Simulation summary

gas-phase protolytic ligand exchange between IrCl3 and HN(CH3)2 forming Ir(N(CH3)2)Cl2 and HCl / transition-state theory with Eckart tunneling on PBE0-D3(BJ)//ωB97X-D3(BJ) (remark: the same calculation in ωB97M-V missed its lab check on rates; needs a change of spin, so may be far slower; overstated, as the saddle lies below the reactants; the pair may be trapped as a complex; strong spin-orbit coupling is left out) / log10 of the high-pressure-limit rate constant (cm³ molecule⁻¹ s⁻¹) for the triplet pathway at 100 °C -10.7 / log10 of the high-pressure-limit rate constant (cm³ molecule⁻¹ s⁻¹) for the triplet pathway at 200 °C -11.4 / log10 of the high-pressure-limit rate constant (cm³ molecule⁻¹ s⁻¹) for the triplet pathway at 300 °C -11.9 / log10 of the high-pressure-limit rate constant (cm³ molecule⁻¹ s⁻¹) for the triplet pathway at 400 °C -12.2
HfCp(NMe2)3 adsorbed on bare CoSi2(111), ending in a Si-Co-Si trilayer, coverage 0.91 per nm², intact / r²SCAN+rVV10 (remark: partly dissociated, with a bond stretched by over 18%) / deformation energy of the surface 0.23 eV / E_int between the deformed adsorbate and surface -7.03 eV